When the reaction Hf(N(CH3)2)4(NH)* → Hf(N(CH3)2)4* + NH* on Hf/N-terminated HfN(100) is calculated with r2SCAN+rVV10//rev-vdW-DF2 (remark: this method puts whole depositions too far uphill; the program warned about an electronic state), the reaction energy with each species adsorbed separately is 1.97 eV.

We ran RPBE//rev-vdW-DF2 on the elementary step IrF2* + H* → IrF* + HF* on Ir(111) (remark: this method puts whole depositions too far uphill) and found that its reaction energy with each species adsorbed separately is -0.41 eV.

We ran rev-vdW-DF2 on HF* → F* + H* on O-precovered Ru(0001) (9.8 O/nm²) (A = 1.02 nm²) (remark: not checked against measurements) and found that its reaction energy with each species adsorbed separately is 0.21 eV.

When the reaction Hf(NMe2)4 → Hf(NMe2)3* + NMe2* (Hf(NMe2)4 = tetrakis(dimethylamido)hafnium) on a-TiO2 with an OH site density of 4.1 sites/nm² (supercell area of 1.46 nm²) is calculated with HSE06-D3(BJ)//r2SCAN+rVV10 (remark: not checked against measurements; one patch of a glass that a learned potential made), the ΔE, separated reactants → adsorbed products is -1.67 eV.